First-principles data

Q: What does GGA-PBE give for tetragonal ThNdAs$_{2}$S$_{2}$ [P4mm, no. 99] (remark: 4f moments left out)?
A: The magnetic moment per atom is 0.00 Bohr magnetons per atom.